Computed values

At the HSE06+D3 level, monoclinic CdAg2SiSe3S (Cm, no. 8) shows a calculated smallest direct band-gap energy E_g,dir of 1.72 eV, a calculated E_g (with SOC) of 1.59 eV, a calculated density of 5.46 g/cm^3 and a ΔE vs. competing phases of 39 meV per atom.